Computed values

According to DFT-r2SCAN, SrMg(TeO₃)₂ in No. 62 (temperature: 300) has a lattice thermal conductivity in its best direction at 300 K by the Boltzmann equation in r2SCAN of 1.40 W/(m K), a mean lattice thermal conductivity with one isotope of each element at 300 K by the Boltzmann equation in r2SCAN of 0.95 W/(m K), a share of the heat-carrying phonons' scattering that is by four-phonon collisions at 300 K by the Boltzmann equation in r2SCAN of 29.0 %, a free path beyond which half of the heat is carried at 300 K by the Boltzmann equation in r2SCAN of 2.1 nm, a lattice thermal conductivity along a at 300 K by the Boltzmann equation in r2SCAN of 0.77 W/(m K) and a lattice thermal conductivity along b at 300 K by the Boltzmann equation in r2SCAN of 1.40 W/(m K).
At the r²SCAN+rVV10 level, Be2SiS4 in P21 (temperature: 300) shows a lattice thermal conductivity in its best direction at 300 K by the Boltzmann equation in r2SCAN of 20.93 W/(m K), a mean lattice thermal conductivity with one isotope of each element at 300 K by the Boltzmann equation in r2SCAN of 14.86 W/(m K), a share of the heat-carrying phonons' scattering that is by four-phonon collisions at 300 K by the Boltzmann equation in r2SCAN of 5.4 %, a free path beyond which half of the heat is carried at 300 K by the Boltzmann equation in r2SCAN of 102.2 nm, a lattice thermal conductivity along a at 300 K by the Boltzmann equation in r2SCAN of 13.06 W/(m K) and a lattice thermal conductivity along b at 300 K by the Boltzmann equation in r2SCAN of 20.93 W/(m K).
According to DFT-r2SCAN, LaPaO4 in P4/mmm (temperature: 300) has a lattice thermal conductivity in its best direction at 300 K by the Boltzmann equation in r2SCAN of 5.36 W/(m K), a mean lattice thermal conductivity with one isotope of each element at 300 K by the Boltzmann equation in r2SCAN of 4.78 W/(m K), a share of the heat-carrying phonons' scattering that is by four-phonon collisions at 300 K by the Boltzmann equation in r2SCAN of 9.7 %, a free path beyond which half of the heat is carried at 300 K by the Boltzmann equation in r2SCAN of 4.0 nm, a lattice thermal conductivity along a at 300 K by the Boltzmann equation in r2SCAN of 5.36 W/(m K) and a lattice thermal conductivity along b at 300 K by the Boltzmann equation in r2SCAN of 5.36 W/(m K).
According to DFT-r2SCAN, AlSi2C2N in P3m1 (temperature: 300, grain: 20) has a lattice thermal conductivity in its best direction at 300 K by the Boltzmann equation in r2SCAN of 269.00 W/(m K), a mean lattice thermal conductivity with one isotope of each element at 300 K by the Boltzmann equation in r2SCAN of 252.79 W/(m K), a share of the heat-carrying phonons' scattering that is by four-phonon collisions at 300 K by the Boltzmann equation in r2SCAN of 1.4 %, a free path beyond which half of the heat is carried at 300 K by the Boltzmann equation in r2SCAN of 206.8 nm, a lattice thermal conductivity along a at 300 K by the Boltzmann equation in r2SCAN of 269.00 W/(m K) and a lattice thermal conductivity along b at 300 K by the Boltzmann equation in r2SCAN of 269.00 W/(m K).